Calculated properties

compound & symmetry & case & functional & remark & density of states within about 0.2 eV of the Fermi energy [states/eV per atom] \\
\hline
YMg$_5$Ba$_4$ & - & (110)-oriented film, film thickness ~12 Å, plane indexed on the ordered lattice, Ca replacing the outermost Ba atoms & r2SCAN meta-GGA & - & 0.992 \\
AlGa$_4$In & C2/m & - & HSE06 hybrid DFT & doubtful & 0.342 \\